Computed values

At the r2SCAN meta-GGA level, schiavinatoite (NbBO4) shows an ε_elec from r2SCAN of 5.47. According to r2SCAN meta-GGA, KVWO6 in Pnma, No. 62 has an ε_elec from r2SCAN of 3.87. According to r2SCAN meta-GGA, GeSi3C4 in Pmn2_1, No. 31 has an ε_elec from r2SCAN of 6.87. According to r2SCAN meta-GGA, NaSi3As3 in Cmc2_1, No. 36 has an ε_elec from r2SCAN of 8.37.